{"compound": "monoclinic HfO2", "space_group": "P21/c", "system": "Sc on Hf's site next to a vacancy of O, on the O site with 3 Hf neighbours at a mean 2.08 Å, net spin 0 μB at charge +1 and 1 μB at charge 0, in a metastable form at charge 0", "method": "r2SCAN", "remark": "such values missed their lab check", "Franck–Condon energy EFC in final charge state +1, from the ground-state geometry of initial charge state 0 [eV]": 1.21, "Huang-Rhys parameter for charge state +1, from the relaxed geometry of charge state 0": 37, "effective mode energy in charge state +1, one-dimensional +1/0 configuration coordinate [meV]": 27, "Franck–Condon energy EFC in final charge state 0, from the ground-state geometry of initial charge state +1 [eV]": 1.16, "Huang-Rhys parameter for charge state 0, from the relaxed geometry of charge state +1": 35, "effective mode energy in charge state 0, one-dimensional +1/0 configuration coordinate [meV]": 28}
{"compound": "amorphous In-Ga-Zn oxide (In:Ga:Zn = 1:1:2)", "system": "Ga atom (bonded to 4 O; 3.67 Å from the defect) at interstitial H (charge -1; as H on metal; nearest metals Zn at 1.8 Å, Zn at 1.8 Å, Zn at 2.5 Å, Zn at 2.7 Å and In at 3.0 Å)", "method": "r2SCAN", "remark": "not checked against measurements; a learned potential made the glass; usually not the lowest form at this charge; without the cell's charged background, about 0.2 eV higher per unit of positive charge; with the core hole its sign may differ", "initial-state Ga 1s core-level shift (CLS) from the mean Ga binding energy in the defect-free film [eV]": -0.09, "initial-state ΔBE(Ga 1s) vs. the same atom without the defect [eV]": -0.02}
{"compound": "Se-doped BP (F-43m, 3.12% of P sites substituted, 1.3×10²¹ cm⁻³)", "system": "periodically repeated neutral dopants, lattice constants fixed at the undoped r2SCAN values, no SOC", "method": "r2SCAN", "remark": "not checked against measurements", "height of the Fermi level above the conduction band bottom in the undoped crystal with the same free-electron density and a uniform neutralising background [eV]": 0.305}
{"compound": "solid Pd(C8H8F6NO2)2 (C8H8F6NO2 has SMILES COCCN=C(C=C([O-])C(F)(F)F)C(F)(F)F)", "system": "type: molecular crystal, space group: P-1, Z (primitive): 2, model: ordered (actual crystal disordered)", "method": "r2SCAN+rVV10//rev-vdW-DF2", "remark": "the same calculation in rev-vdW-DF2 missed its lab check on differences between like compounds", "ΔH_subl at T = 298 K [kJ/mol]": 160.1}
{"compound": "amorphous In-Ga-O with In:Ga = 1:5", "system": "O atom (of a hydroxyl; neighbours Ga at 1.97 Å (which has 5 O), Ga at 2.09 Å (5 O), Ga at 2.25 Å (5 O); H at 0.964 Å; 0.96 Å from the defect) at interstitial H (charge -1; as a hydroxyl; nearest metals Ga at 2.6 Å, Ga at 2.6 Å, Ga at 2.8 Å, Ga at 2.8 Å and In at 3.0 Å)", "method": "r2SCAN", "remark": "such values missed their lab check; a learned potential made the glass; the structure isn't a minimum in HSE06; metals trap two of the electrons, and in HSE06 such forms are almost never as stable as charge +1; includes a lasting rearrangement of the glass", "¹⁷O quadrupole coupling C_Q (eQV_zz/h) [MHz]": -6.95, "quadrupolar asymmetry": 0.50}
{"compound": "α-cristobalite SiO2(101) surface with 4.9 single silanol groups per nm²", "system": "band of the rock of CH3 bonded to Si (the highest in wavenumber of 3 such; 3 modes per cell) at the reacting site before the step O-SiMe3* + ZnEt2 → O-ZnEt* + SiMe3Et (earlier: SiMe3(NMe2) binds at O-H and loses NMe2 as HNMe2), 1.6 nm² surface cell", "method": "rev-vdW-DF2", "remark": "not checked against measurements", "integrated IR absorption intensity per cell, polarised along the surface normal [km/mol]": 37}
{"compound": "C-doped GaP (F-43m, 6.25% of Ga sites substituted, 1.5×10²¹ cm⁻³)", "system": "periodically repeated neutral dopants, lattice constants fixed at the undoped r2SCAN values, no SOC", "method": "r2SCAN", "remark": "not checked against measurements", "shift of the valence band maximum on doping, referenced to the host atomic cores [eV]": -0.057, "valence-band-edge spectral weight after doping [%]": 92, "C-projected weight of the valence-band edge [%]": 0.9}
{"compound": "(0001) surface of β-Si3N4 bearing 6.0 NH2 and 6.0 NH per square nanometer", "system": "band of the Si-N stretch of NH bonded to Hf and Si (mixed with the rock of NH2 bonded to Si; one mode per cell) at the reacting site after the step N-H* + HfCp(NMe2)3 → N-Hf(C5H5)(NMe2)2* + HNMe2, 1.5 nm² surface cell", "method": "PBEsol", "remark": "not checked against measurements; the product may have lower forms; rough, from few k-points", "IR intensity per cell summed over both in-plane directions [km/mol]": 17}